{"formula": "wurtzite GaN with Hf on 6.25% of the cation sites and compensating vacancies on 2.08% of the cation sites", "case": "stress-free, one quasi-random Ga44Hf3N48 cell, lowest unconstrained path found for polarization reversal in 48 formula units", "xc": "DFT-LDA", "remark": "not checked against measurements", "barrier height for polarization switching [meV per formula unit]": 105.2}
{"formula": "polar o-Hf0.5Zr0.5O2 with 6.25% of the cations replaced by Sc and 1.56% of the O sites left vacant as compensation", "case": "biaxially strained (+2%) (111) film, single Hf15Zr15Sc2O63 SQS, coherent polarization reversal, O-crossing path through Pbcm (cation planes traversed)", "xc": "r2SCAN+rVV10", "remark": "not checked against measurements", "barrier height for polarization switching [meV per formula unit]": 160.7, "energy offset of the reversed-polarization state from the starting state, without dopant migration [meV per formula unit]": -3.4, "switched charge density along c divided by two (Ps) [μC/cm2]": 70.0, "spontaneous polarization in the film thickness direction [μC/cm2]": 39.7}
{"formula": "B-doped wurtzite Al0.67Sc0.33N with B on 8.33% of cation sites", "case": "stress-free, single Al28Sc16B4N48 special quasirandom structure, collective polarization reversal through the hexagonal-BN-like intermediate", "xc": "r2SCAN meta-GGA", "remark": "not checked against measurements", "barrier height for polarization switching [meV per formula unit]": 130.8, "energy offset of the reversed-polarization state from the starting state, without dopant migration [meV per formula unit]": 22.6}
{"formula": "polar o-HfO2 with 6.25% of the cations replaced by Sm and 1.56% of the O sites left vacant as compensation", "case": "fully relaxed, one Hf30Sm2O63 SQS, uniform shift-across (SA) switching path through Pbcm, O passing through the cation planes", "xc": "r2SCAN meta-GGA", "remark": "not checked against measurements", "barrier height for polarization switching [meV per formula unit]": 168.8, "energy offset of the reversed-polarization state from the starting state, without dopant migration [meV per formula unit]": 4.5, "switched charge density along c divided by two (Ps) [μC/cm2]": 68.2}
{"formula": "polar o-HfO2 with 3.12% of the cations replaced by Sr and 1.56% of the O sites left vacant as compensation", "case": "+2% biaxially strained (111) film, disorder represented by a single Hf31SrO63 SQS, concerted polarization flip, polar and spacer layers exchanging roles", "xc": "r2SCAN meta-GGA", "remark": "not checked against measurements; another path to the same state is lower", "barrier height for polarization switching [meV per formula unit]": 44.7}
{"formula": "wurtzite Al0.67Sc0.33N with Ca on 2.08% of the cation sites and O on 2.08% of the anion sites", "case": "stress-free, one quasi-random Al31Sc16CaN47O cell, lowest unconstrained path found for polarization reversal in 48 formula units", "xc": "r2SCAN meta-GGA", "remark": "not checked against measurements", "barrier height for polarization switching [meV per formula unit]": 62.2}
{"formula": "polar o-HfO2 with 3.12% of the cations replaced by Ba and 1.56% of the O sites left vacant as compensation", "case": "biaxially strained (+2%) (001) film, single Hf31BaO63 SQS, coherent polarization reversal through the tetragonal structure", "xc": "DFT (PBEsol)", "remark": "not checked against measurements; the tetragonal structure is no minimum here, so the path may pass by others", "barrier height for polarization switching [meV per formula unit]": 60.6, "energy offset of the reversed-polarization state from the starting state, without dopant migration [meV per formula unit]": 36.1, "switched charge density along c divided by two (Ps) [μC/cm2]": 41.9}
{"formula": "wurtzite Al0.67Sc0.33N:O with 12.5% anion-site substitution and 4.17% of cation sites vacant for charge compensation", "case": "stress-free, single Al30Sc16N42O6 special quasirandom structure, collective polarization reversal through the hexagonal-BN-like intermediate", "xc": "HSE06 on r2SCAN+rVV10 geometries", "remark": "not checked against measurements", "barrier height for polarization switching [meV per formula unit]": 98.8}
{"formula": "wurtzite AlN with Sc on 16.7% of the cation sites", "case": "(0001) film at +1% biaxial strain, one quasi-random Al40Sc8N48 cell, uniform polarization reversal through the layered hexagonal structure", "xc": "r2SCAN+rVV10", "remark": "not checked against measurements", "barrier height for polarization switching [meV per formula unit]": 259.3, "energy offset of the reversed-polarization state from the starting state, without dopant migration [meV per formula unit]": 0.9}
{"formula": "polar o-HfO2 with 6.25% of the cations replaced by Al and 1.56% of the O sites left vacant as compensation", "case": "(001) film, in-plane biaxial strain -2%, a single quasi-random Hf30Al2O63 configuration, best (lowest) unconstrained path found for reversing P in 32 f.u.", "xc": "DFT-LDA", "remark": "not checked against measurements; the path passes a structure below both polar states", "barrier height for polarization switching [meV per formula unit]": 36.0}
{"formula": "polar orthorhombic (Pca2_1) HfO2, Gd on 12.5% of cation sites, Ti on 6.25% of cation sites, compensating O vacancies on 3.12% of O sites", "case": "unstressed, a single quasi-random Hf26Gd4Ti2O62 supercell, uniform P reversal in which polar and spacer layers trade places", "xc": "HSE06 on r2SCAN+rVV10 geometries", "remark": "not checked against measurements; the polar phase is strongly distorted", "barrier height for polarization switching [meV per formula unit]": 56.1}
{"formula": "wurtzite GaN with Sr on 8.33% of the cation sites and Ti on 8.33% of the cation sites", "case": "stress-free, one quasi-random Ga40Sr4Ti4N48 cell, lowest unconstrained path found for polarization reversal in 48 formula units", "xc": "DFT (PBEsol)", "remark": "not checked against measurements; may be too low", "barrier height for polarization switching [meV per formula unit]": 81.5}
{"formula": "substoichiometric polar Pca2_1 Hf0.75Zr0.25O2 with uncompensated oxygen vacancies occupying 1.56% of the O sublattice", "case": "σ = 0, Hf24Zr8O63 SQS (one configuration), homogeneous P reversal through P4_2/nmc", "xc": "r2SCAN meta-GGA", "remark": "not checked against measurements", "barrier height for polarization switching [meV per formula unit]": 70.7, "energy offset of the reversed-polarization state from the starting state, without dopant migration [meV per formula unit]": 1.2, "switched charge density along c divided by two (Ps) [μC/cm2]": 52.6}
{"formula": "polar o-HfO2 with 12.5% of the cations replaced by Dy and 3.12% of the O sites left vacant as compensation", "case": "unstressed, a single quasi-random Hf28Dy4O62 supercell, uniform P reversal in which polar and spacer layers trade places", "xc": "r2SCAN+rVV10", "remark": "not checked against measurements", "barrier height for polarization switching [meV per formula unit]": 50.3, "energy offset of the reversed-polarization state from the starting state, without dopant migration [meV per formula unit]": 42.3, "switched charge density along c divided by two (Ps) [μC/cm2]": 43.3}
{"formula": "Pca21-phase ZrO2 with V on 12.5% and vacancies on 3.12% of the cation sites, the vacancies compensating the dopant charge", "case": "unstressed, a single quasi-random Zr27V4O64 supercell, uniform P reversal in which polar and spacer layers trade places", "xc": "r2SCAN+rVV10", "remark": "not checked against measurements", "barrier height for polarization switching [meV per formula unit]": 47.9, "energy offset of the reversed-polarization state from the starting state, without dopant migration [meV per formula unit]": 26.1, "switched charge density along c divided by two (Ps) [μC/cm2]": 42.4}
{"formula": "Ga-doped wurtzite AlN with Ga on 83.3% of cation sites", "case": "unstressed, one Ga40Al8N48 SQS, +P to −P along the lowest unconstrained path located, 48 f.u. switched", "xc": "r2SCAN meta-GGA", "remark": "not checked against measurements", "barrier height for polarization switching [meV per formula unit]": 111.2}
{"formula": "Sc-doped wurtzite GaN with Sc on 41.7% of cation sites", "case": "(0001) film, in-plane biaxial strain +3%, a single quasi-random Ga28Sc20N48 configuration, best (lowest) unconstrained path found for reversing P in 48 f.u.", "xc": "HSE06 on r2SCAN+rVV10 geometries", "remark": "not checked against measurements", "barrier height for polarization switching [meV per formula unit]": 51.5}
{"formula": "polar orthorhombic (Pca21) ZrO2 with La on 3.12% of the cation sites and F on 1.56% of the anion sites", "case": "stress-free, one quasi-random Zr31LaO63F cell, uniform polarization reversal with the polar and spacer layers swapping roles", "xc": "r2SCAN meta-GGA", "remark": "not checked against measurements", "barrier height for polarization switching [meV per formula unit]": 44.2, "energy offset of the reversed-polarization state from the starting state, without dopant migration [meV per formula unit]": 14.4, "switched charge density along c divided by two (Ps) [μC/cm2]": 49.3}
{"formula": "Y-doped wurtzite GaN with Y on 8.33% of cation sites", "case": "(0001) film, in-plane biaxial strain +1%, a single quasi-random Ga44Y4N48 configuration, best (lowest) unconstrained path found for reversing P in 48 f.u.", "xc": "DFT-LDA", "remark": "not checked against measurements", "barrier height for polarization switching [meV per formula unit]": 96.5}
{"formula": "In-doped wurtzite AlN (16.7% of cations replaced), dopants in full columns along [0001]", "case": "σ = 0, Al40In8N48 cell, uniform +P → layered hexagonal → −P switching", "xc": "DFT-LDA", "remark": "not checked against measurements", "barrier height for polarization switching [meV per formula unit]": 299.1, "energy offset of the reversed-polarization state from the starting state, without dopant migration [meV per formula unit]": 0.0, "switched charge density along c divided by two (Ps) [μC/cm2]": 131.2}
{"formula": "polar orthorhombic (Pca2_1) HfO2, Y on 6.25% of cation sites, Ti on 3.12% of cation sites, compensating O vacancies on 1.56% of O sites", "case": "σ = 0, Hf29Y2TiO63 SQS (one configuration), homogeneous P reversal through P4_2/nmc", "xc": "DFT (PBEsol)", "remark": "not checked against measurements; the tetragonal structure is distorted", "barrier height for polarization switching [meV per formula unit]": 46.7, "energy offset of the reversed-polarization state from the starting state, without dopant migration [meV per formula unit]": 1.7, "switched charge density along c divided by two (Ps) [μC/cm2]": 49.5}
{"formula": "orthorhombic Pca2_1 ZrO2:Sc (6.25% of cation sites) with compensating vacancies on 1.56% and additional uncompensated vacancies on 1.56% of the O sites", "case": "unstressed, one Zr30Sc2O62 SQS, +P to −P along the lowest unconstrained path located, 32 f.u. switched", "xc": "r2SCAN meta-GGA", "remark": "not checked against measurements; a path that begins at a vacancy wasn't tried", "barrier height for polarization switching [meV per formula unit]": 34.8}
{"formula": "polar o-ZrO2 with 3.12% of the cations replaced by Ca and 1.56% of the O sites left vacant as compensation", "case": "biaxially strained (-3%) (001) film, single Zr31CaO63 SQS, coherent polarization reversal, O-crossing path through Pbcm (cation planes traversed)", "xc": "DFT (PBEsol)", "remark": "not checked against measurements", "barrier height for polarization switching [meV per formula unit]": 104.4, "energy offset of the reversed-polarization state from the starting state, without dopant migration [meV per formula unit]": -0.1, "switched charge density along c divided by two (Ps) [μC/cm2]": 63.6}
{"formula": "polar Pca2₁ phase of Hf0.5Zr0.5O2 with 12.5 cat.% Sc and 12.5 cat.% Ta", "case": "fully relaxed, one Hf12Zr12Sc4Ta4O64 SQS, uniform shift-across (SA) switching path through Pbcm, O passing through the cation planes", "xc": "r2SCAN+rVV10", "remark": "not checked against measurements", "barrier height for polarization switching [meV per formula unit]": 141.1, "energy offset of the reversed-polarization state from the starting state, without dopant migration [meV per formula unit]": 0.6, "switched charge density along c divided by two (Ps) [μC/cm2]": 67.9}